Computed values

When ordered Al₀.₅Ga₁.₅NP (P3m1, #156) is calculated with MACE-MPA-0 (machine-learned potential), the minimum optical phonon frequency ω_min at the Γ point (imaginary modes negative) is 65.18 cm⁻¹.

When the yttrium nickel telluride Y₂Ni₂Te (P6̄m2, #187) (-1% (0001) biaxial strain) is calculated with r2SCAN, the minimum optical phonon frequency ω_min at the Γ point (imaginary modes negative) is 85.21 cm⁻¹.